formula & case & functional & remark & result \\
\hline
cyclo[CH(CH$_{2}$CH$_{3}$)CH$_{2}$CH$_{2}$CH$_{2}$CH$_{2}$]* + * → cyclo[C(CH$_{2}$CH$_{3}$)CH$_{2}$CH$_{2}$CH$_{2}$CH$_{2}$]* + H* on CoAl(110) (Al/Co-terminated) & - & rev-vdW-DF2 & not checked against measurements & ΔE$_{rxn}$ (species adsorbed separately) 0.35 eV \\
bare (110) face of tungsten & reaction [C6H4N3]H* + HfCp(NMe2)3 → [C6H4N3]Hf(C5H5)(NMe2)2* + HNMe2 (HfCp(NMe2)3 = (cyclopentadienyl)tris(dimethylamido)hafnium) at a full inhibitor layer of benzotriazole (bound by benzotriazole → C6H5N3*; 2.0 per nm²), in-plane cell area 1.48 nm² & r2SCAN+rVV10 & not checked against measurements & overall reaction energy, separated reactants to separated products -0.76 eV \\
surface reaction SiFI3* → SiI3* + F* on the Si-terminated IrSi(011) surface (axes b < a < c) & - & optB88-vdW//rev-vdW-DF2 & not checked against measurements & ΔE$_{rxn}$ (species adsorbed separately) -1.59 eV \\
the reaction Ni(CH2CHCH2)(Cp)* + H* → Ni(CH2CHCH2)* + CpH* on Ni-terminated δ-Ni2Si(100) (axes b < a < c) & - & optB88-vdW//rev-vdW-DF2 & this method puts whole depositions too far uphill & ΔE$_{rxn}$ (species adsorbed separately) -0.51 eV \\
clean (001) surface of C54-TiSi$_{2}$ & reaction Ru(tmm)(CO)3 → Ru(tmm)(CO)2* + CO* (Ru(tmm)(CO)3 = tricarbonyl(trimethylenemethane)ruthenium) at a full inhibitor layer of trimethoxy(propyl)silane (bound by Si(nPr)(OMe)3 → SiC5H13O2* + CH3O*; 1.3 per nm²), in-plane cell area 1.57 nm² & optB88-vdW//r2SCAN+rVV10 & not checked against measurements; the inhibitors move aside, over an unknown barrier; the slab has a lower form & ΔE, separated reactants → adsorbed products -1.22 eV \\
TiN(111) with a full monolayer of O at the next-layer N lattice sites and 1/3 ML H bonded to O & reaction O-H* + MoOF4 → O-MoOF3* + HF, in-plane cell area 0.93 nm² & optB88-vdW//r2SCAN+rVV10 & not checked against measurements & ΔE, separated reactants → adsorbed products -1.16 eV; overall reaction energy, separated reactants to separated products -0.63 eV; desorption energy of the gaseous by-product 0.53 eV \\
amorphous SiBCN with 8% H (modelled as Si28B24N54C8H10) & reaction B-N + NH3 → B-NH2 + H-N of one molecule with one B-N bond, at one 1.48 Å bond picked for a low transition state, with the attacked B bonded to 2 N and 1 C, and the leaving N to 2 B and 1 Si at angles of 102° and 112° to the bond & r2SCAN on r2SCAN+rVV10 geometries & the same calculation in r2SCAN+rVV10 missed its lab check on reaction energies; the glass is a bond-switching model; other bonds change too; this glass's gap and easiest reactions may be those of defects; the molecule falls apart with next to no barrier & E(product) − E(empty glass) − E(free molecule) -0.99 eV \\
step from cyclo[C(C(C)(CH))CCC(CH$_{3}$)(O)CHCH]* and O* (initial state) to cyclo[C(C(C)$_{2}$)CCC(CH$_{3}$)(O)CHCH]* and OH* (final state) on the Ru(10$\bar{1}$1) facet & - & RPBE//rev-vdW-DF2 & not checked against measurements & ΔE$_{rxn}$ (species adsorbed separately) 0.82 eV \\
Si(100)-(2×1), with one H on each dimer atom, carrying the product of Si-H* + RuCpEt(CO)2 → Si-RuEt(CO)2* + CpH & reaction RuEt(CO)2* + H2 → RuH(CO)2* + C2H6 (with further changes of bonds), 1.18 nm² cell & rev-vdW-DF2//r2SCAN+rVV10 & not checked against measurements; other bonds change too & ΔE, separated reactants → adsorbed products -0.85 eV; overall reaction energy, separated reactants to separated products -0.65 eV; desorption energy of the gaseous by-product 0.19 eV \\
amorphous SiO2 with 4.1 OH per nm² & reaction Ru(C6H6)(chd) → Ru(C6H6)* + chd (Ru(C6H6)(chd) = (benzene)(1,3-cyclohexadiene)ruthenium) at a full inhibitor layer of (dimethylamino)trimethylsilane (bound by SiMe3(NMe2) + H* → SiC3H9* + C2H7N; 2.8 per nm²), 1.45 nm² cell & ωB97M-V//r2SCAN+rVV10 & not checked against measurements; a spectator ligand has slipped on or left its metal; one patch of a glass that a learned potential made; the slab has a lower form & overall reaction energy, separated reactants to separated products 3.08 eV \\
AlH$_{2}$* → AlH* + H* on Al/Ir-terminated IrAl(110) & - & RPBE//rev-vdW-DF2 & this method puts whole depositions too far uphill; a bond is so stretched that an adsorbate may be little more than its pieces & ΔE$_{rxn}$ (species adsorbed separately) -0.06 eV \\
bare (111) face of copper & reaction Si2Cl6 → Si(SiCl3)Cl2* + Cl* at a full inhibitor layer of butanethiol (bound by BuSH → C4H9S* + ½ H2; 6.1 per nm²), less one molecule per cell,, in-plane cell area 1.48 nm² & rev-vdW-DF2//r2SCAN+rVV10 & not checked against measurements; a product has no bond to the surface, and might desorb & ΔE, separated reactants → adsorbed products 0.45 eV \\
bare (0001) surface of α-Al$_{2}$O$_{3}$ & etch step *OH + *OH → *O + H2O(g) (H2O forming from OH and a neighbouring OH; once the site has reacted with 2 HCl), 1.37 nm² slab cell & ωB97M-V//r2SCAN+rVV10 & not checked against measurements; other bonds change too; the initial surface may have a lower form & ΔE of reaction to fully separated products, at the best site located 2.82 eV \\
breakup of surface-bound Al(CH$_{3}$CH(CH$_{3}$)O)I2 into surface-bound Al(CH$_{3}$CH(CH$_{3}$)O)I and one I adatom on aluminum-terminated gamma-TiAl(110) & - & RPBE//rev-vdW-DF2 & this method puts whole depositions too far uphill & ΔE$_{rxn}$ (species adsorbed separately) 0.01 eV \\
bond scission of adsorbed PH$_{3}$ that gives PH$_{2}$* and H* on iridium (111) & - & rev-vdW-DF2 & not checked against measurements & ΔE$_{rxn}$ (species adsorbed separately) -0.77 eV \\
MoF$_{2}$* dissociation to MoF* + F* on N/Mo(110) with 8.0 N atoms/nm² & slab cell with a surface area of 1.12 nm² & optB88-vdW//rev-vdW-DF2 & this method puts whole depositions too far uphill; the surface itself rearranges & ΔE$_{rxn}$ (species adsorbed separately) 0.27 eV \\
organosilicate glass (SiCOH) with CH2 as a quarter of its bridges (modelled as Si32C16O48H32) & reaction Si-O + HF → Si-F + H-O of one molecule with one Si-O bond, at one 1.63 Å bond picked as typical, with the attacked Si bonded to 4 O, and the leaving O to 2 Si at an angle of 144° to the bond & rev-vdW-DF2 on r2SCAN+rVV10 geometries & the same calculation in r2SCAN+rVV10 missed its lab check on reaction energies; the glass is a bond-switching model & E(product) − E(empty glass) − E(free molecule) 0.55 eV \\
a-WO$_{3}$ with 4.1 OH/nm² (W native oxide model) & reaction Hacac → acac* + H* (by O-H scission; Hacac = acetylacetone (enol)), in-plane cell area 1.46 nm² & ωB97M-V//r2SCAN+rVV10 & not checked against measurements; one patch of a glass that a learned potential made & ΔE, separated reactants → adsorbed products -1.26 eV \\
amorphous Si3N4 with 4.3 NH2 and 4.3 NH per nm² & reaction N-H* + Ru(EtCp)2 → N-Ru(EtCp)* + EtCpH (Ru(EtCp)2 = bis(ethylcyclopentadienyl)ruthenium) at a full inhibitor layer of HCOOH (bound by HCOOH + NH2* → CHO2* + NH3; 4.3 per nm²), less one molecule per cell,, 1.16 nm² cell & r2SCAN+rVV10 & not checked against measurements; its edge-sharing tetrahedra may be unusually reactive; one patch of a glass that a learned potential made; the slab has a lower form & ΔE, separated reactants → adsorbed products 0.85 eV \\
the reaction MoCpN* → Mo(Cp)* + N* on Mo/N-terminated β-Mo2N(001) & - & r2SCAN+rVV10//rev-vdW-DF2 & this method puts whole depositions too far uphill & ΔE$_{rxn}$ (species adsorbed separately) 0.11 eV \\
bond scission of adsorbed Al(CH$_{3}$)Cl$_{2}$ that gives Al(CH$_{3}$)Cl* and Cl* on nickel (111) & - & RPBE//rev-vdW-DF2 & this method puts whole depositions too far uphill; a bond is so stretched that an adsorbate may be little more than its pieces & ΔE$_{rxn}$ (species adsorbed separately) -0.20 eV \\
reaction Hacac* → acac* + H* on Si-terminated MnP-type RhSi(011) (axes b < a < c) & Hacac: acetylacetone (enol), acac: acetylacetonate & optB88-vdW//rev-vdW-DF2 & not checked against measurements & ΔE$_{rxn}$ (species adsorbed separately) -0.46 eV \\
splitting of adsorbed H$_{2}$O into adsorbed OH and one hydrogen adatom on Si-terminated CoSi$_{2}$(111) with silicon predeposited at an areal density of 16.1 atoms/nm² & slab cell with a surface area of 1.12 nm² & r2SCAN+rVV10//rev-vdW-DF2 & not checked against measurements & ΔE$_{rxn}$ (species adsorbed separately) -1.55 eV \\
the reaction CHCHCHCH* → CHCHCCH* + H* on Si-terminated hexagonal MoSi2(10-11) & - & r2SCAN+rVV10//rev-vdW-DF2 & not checked against measurements & ΔE$_{rxn}$ (species adsorbed separately) -0.47 eV \\
Si(001) 2×1 surface without co-adsorbates & reaction F* + H* → HF(g) (recombinative desorption) at the two atoms of one dimer (Ge-F and Ge-H), in-plane supercell area 2.36 nm² & HSE06-D3(BJ)//r2SCAN+rVV10 & not checked against measurements & reaction energy ΔE$_{r}$ to the isolated products 1.45 eV; ΔE(ads. products), pre-desorption reaction energy 1.21 eV; desorption energy of the gaseous product 0.24 eV \\
reaction (Cp)* → cyclo[CCHCHCHCH]* + H* on Ni/Si-terminated NiSi(010) (axes b < a < c) & - & rev-vdW-DF2 & not checked against measurements & ΔE$_{rxn}$ (species adsorbed separately) 0.31 eV \\
the reaction Zr(cyclo[CCHCHCHCH])* → Zr* + cyclo[CCHCHCHCH]* on Si-terminated ZrSi2(021) (axes c < a < b) & - & optB88-vdW//rev-vdW-DF2 & this method puts whole depositions too far uphill & ΔE$_{rxn}$ (species adsorbed separately) 0.95 eV \\
surface reaction HI* + O* → OH* + I* on the Si-terminated tetragonal WSi$_{2}$(112) surface & - & RPBE//rev-vdW-DF2 & not checked against measurements; the surface itself rearranges & ΔE$_{rxn}$ (species adsorbed separately) -1.94 eV \\
Al(C$_{2}$H$_{5}$)F$_{2}$* → AlF$_{2}$* + C$_{2}$H$_{5}$* on Al/Rh-terminated RhAl(110) & - & r2SCAN+rVV10//rev-vdW-DF2 & this method puts whole depositions too far uphill & ΔE$_{rxn}$ (species adsorbed separately) 0.14 eV \\
reaction Al(CH3CH(CH2)CH3)(CH3CH(CH3)O)* → Al(CH3CH(CH3)O)* + CH3CH(CH2)CH3* on Al-terminated Al3Ti(110) & - & RPBE//rev-vdW-DF2 & this method puts whole depositions too far uphill & ΔE$_{rxn}$ (species adsorbed separately) 0.68 eV \\
a-Ta$_{2}$O$_{5}$ with a surface OH coverage of 4.7 per nm² & reaction [C2H5O]* + MoCl5 → Cl* + [C2H5O]MoCl4 at a full inhibitor layer of ethanol (bound by EtOH + OH* → C2H5O* + H2O; 4.7 per nm²), less one molecule per cell,, in-plane cell area 1.27 nm² & r2SCAN+rVV10 & not checked against measurements; in the adsorbed product the ligand only bridges to the surface; one patch of a glass that a learned potential made; the slab has a lower form & ΔE, separated reactants → adsorbed products -1.34 eV \\
amorphous HfO2 with 6.7 OH per nm² & reaction O-H* + TiCl4 → O-TiCl3* + HCl, 1.19 nm² cell & rev-vdW-DF2//r2SCAN+rVV10 & not checked against measurements; one patch of a glass that a learned potential made & ΔE, separated reactants → adsorbed products -1.36 eV; overall reaction energy, separated reactants to separated products -1.13 eV; desorption energy of the gaseous by-product 0.24 eV \\